Within r²SCAN, LaRhIrP$_{2}$ (P4/nmm) is found to have an E$_{f}$ of -1.2 eV per atom.
Within r2SCAN+rVV10, Ba3AsBr2 (Immm, #71) is found to have a magnitude of the Br quadrupole coupling constant of 8.12 MHz and a highest pure quadrupole resonance frequency of bromine of 4.12 MHz.
NaGaF$_{4}$ (Pbcn) was studied in r²SCAN, where its E(VB) − E(VB−1) equals 0.00 eV.
Within r²SCAN, FePtCu (P2$_{1}$/m) is found to have an iron electric field gradient (V$_{zz}$) of 3.09 ×10²¹ V/m², an electric field gradient asymmetry η at the iron nucleus of 0.11, a copper electric field gradient (V$_{zz}$) of -1.16 ×10²¹ V/m², an electric field gradient asymmetry η at the copper nucleus of 0.10, a magnitude of the Cu quadrupole coupling constant of 6.16 MHz and a highest pure quadrupole resonance frequency of copper of 3.08 MHz.
NbP$_{2}$O$_{7}$ (P2$_{1}$) was studied in r²SCAN, where its mean Nb Bader volume equals 10.5 Å^3, its mean P Bader volume equals 2.8 Å^3 and its mean O Bader volume equals 16.5 Å^3.
Within HSE06, SrErIO$_{6}$ (P$\bar{3}$1c) (remark: 4f levels left out) is found to have a calculated direct gap E$_{g}$^dir of 4.67 eV, a calculated SOC-corrected band gap of 4.54 eV and a calculated lowest direct energy gap with spin–orbit effects of 4.65 eV.
C$_{6}$H$_{14}$AgClN$_{2}$O$_{4}$ (P2$_{1}$/m) was studied in r2SCAN+rVV10, where its electron effective mass at 20° from the normal to the ab plane equals 0.86 m₀, its electron effective mass m$_{e}$* along the b direction equals 2.1 m₀ and its electron mass 20° off the a-axis equals 3.2 m₀.
Within r2SCAN+U+rVV10, FeCl$_{4}$ (Cmmm) is found to have an electronic density of states at the Fermi level N(E$_{F}$) of 0.42 per eV per atom.
Within r²SCAN, LaNiPt$_{2}$ (R$\bar{3}$m) is found to have a La 5d contribution to N(E$_{F}$) in states per eV per La atom of 0.51, a La 4f contribution to N(E$_{F}$) in states per eV per La atom of 0.066, a Ni 3d contribution to N(E$_{F}$) in states per eV per Ni atom of 0.61 and a Pt 5d contribution to N(E$_{F}$) in states per eV per Pt atom of 0.29.
Ca2PdGa12 (P4/mmm) was studied in r²SCAN, where its intraband plasma frequency equals 5.11 eV, its Fermi velocity v$_{F}$ (rms) equals 8.86 ×10⁵ m/s, its product of resistivity and mean free path equals 18.0 ×10⁻¹⁶ Ω m², its lowest plasma frequency ω$_{p}$ equals 2.24 eV, its ω$_{p}$,max equals 6.05 eV and its ρ$_{0λ}$ along the best axis equals 13.0 ×10⁻¹⁶ Ω m².
Pd$_{6}$GaGe (P4/mmm) was studied in r²SCAN, where its electronic density of states at the Fermi level N(E$_{F}$) equals 0.72 per eV per atom.
Within r²SCAN, Y5Co2Bi (I4/mcm) is found to have an Y 4d contribution to N(E$_{F}$) in states per eV per Y atom of 0.50, a Co 3d contribution to N(E$_{F}$) in states per eV per Co atom of 0.42, a Bi 6s contribution to N(E$_{F}$) in states per eV per Bi atom of 0.009 and a Bi 6p contribution to N(E$_{F}$) in states per eV per Bi atom of 0.14.
Within r²SCAN, Cs$_{2}$Ti$_{5}$O$_{11}$ (C2/m) is found to have an E_above_hull of 0.0 meV/atom, a cohesive energy per atom of 6.25 eV per atom and a ρ$_{calc}$ of 4.00 g/cm3.
Ca$_{2}$RuIr$_{3}$Si$_{4}$ (P$\bar{4}$m2) was studied in r²SCAN, where its Fermi-level DOS including spin-orbit effects equals 0.41 per eV per atom and its binding energy per atom relative to free atoms (SOC included) equals 5.71 eV per atom.
gallosilicate sodalite Na$_{4}$Ga$_{3}$Si$_{3}$O$_{12}$Cl was studied in r²SCAN, where its electron occupation of the 4s subshell per gallium atom equals 0.5, its barycentre of the filled part of the Ga 4s band referenced to the valence band edge E$_{v}$ equals -5.90 eV, its electron occupation of the 4p subshell per gallium atom equals 0.8, its barycentre of the filled part of the Ga 4p band referenced to the valence band edge E$_{v}$ equals -3.29 eV, its electron occupation of the 3p subshell per silicon atom equals 0.9 and its barycentre of the filled part of the Si 3p band referenced to the valence band edge E$_{v}$ equals -3.37 eV.
CaAg$_{2}$InF$_{8}$ (P2/m) was studied in r²SCAN, where its electron occupation of the 2p subshell per fluorine atom equals 5.7 and its fluorine 2p band centre (filled states only, Fermi level at zero) equals -3.80 eV.